Computed values

Compound, Space group, Theory, Remark, Result, measured
YFe₂B₂, "I4/mmm, No. 139", r²SCAN, the magnetic order is undecided, largest site-resolved magnetic moment 1.71 μB; magnetization 0.58 T; abs(P(EF)) 4 %; magnetic energy difference ΔE = E_other − EFM (lowest-energy other order) 0.0 meV per magnetic atom, -
Mn4Cu3As4, Pm, r²SCAN, -, largest site-resolved magnetic moment 4.01 μB; magnetization 0.00 T; abs(P(EF)) 0.0 %; magnetic energy difference ΔE = E_other − EFM (lowest-energy other order) -181 meV per magnetic atom, -
PaAu₂Pb, "Fm-3m, No. 225", r²SCAN, -, largest site-resolved magnetic moment 1.00 μB; magnetization 0.00 T; abs(P(EF)) 0.0 %; magnetic energy difference ΔE = E_other − EFM (lowest-energy other order) -62 meV per magnetic atom, -
FeMoO₄Cl, "P4/nmm, No. 129", r2SCAN+U+rVV10, -, largest site-resolved magnetic moment 3.93 μB; magnetization 0.00 T; magnetic energy difference ΔE = E_other − EFM (lowest-energy other order) -38 meV per magnetic atom, -
EuScSb, "I4/mmm, No. 139", r2SCAN+rVV10, -, largest site-resolved magnetic moment 6.97 μB; magnetization 1.12 T; abs(P(EF)) 75 %; magnetic energy difference ΔE = E_other − EFM (lowest-energy other order) 19 meV per magnetic atom, -
La2RuSiAs, P4/nmm, r²SCAN, the magnetic order is undecided, largest site-resolved magnetic moment 0.08 μB; magnetization 0.03 T; abs(P(EF)) 16 %, -
NpPd₂Si₂, "I4/mmm, No. 139", r²SCAN, -, largest site-resolved magnetic moment 3.72 μB; magnetization 0.00 T; abs(P(EF)) 0.0 %; magnetic energy difference ΔE = E_other − EFM (lowest-energy other order) -28 meV per magnetic atom, -
Ru2CrGe, Fm-3m, GGA-PBEsol, -, largest site-resolved magnetic moment 2.08 μB; magnetization 0.00 T; abs(P(EF)) 0.0 %; magnetic energy difference ΔE = E_other − EFM (lowest-energy other order) -62 meV per magnetic atom, "ordered moment 1.45 μB (Heusler, for Cr, powder neutron diffraction)"
Nb₄FeP, "P4/mcc, No. 124", r²SCAN, -, largest site-resolved magnetic moment 1.83 μB; magnetization 0.16 T; abs(P(EF)) 1 %; magnetic energy difference ΔE = E_other − EFM (lowest-energy other order) 17 meV per magnetic atom, -
CsGdO2, P63/mmc, r²SCAN, -, largest site-resolved magnetic moment 6.87 μB; magnetization 0.00 T; magnetic energy difference ΔE = E_other − EFM (lowest-energy other order) -4 meV per magnetic atom, -
Ti₂Nb₃Si₃, "P6₃/mcm, No. 193", r²SCAN, the magnetic order is undecided, largest site-resolved magnetic moment 0.15 μB; magnetization 0.08 T; abs(P(EF)) 1 %; magnetic energy difference ΔE = E_other − EFM (lowest-energy other order) 2 meV per magnetic atom, -
Ca₅Pd₂Si, "I4/mcm, No. 140", r²SCAN, -, largest site-resolved magnetic moment 0.06 μB; magnetization 0.03 T; abs(P(EF)) 19 %, -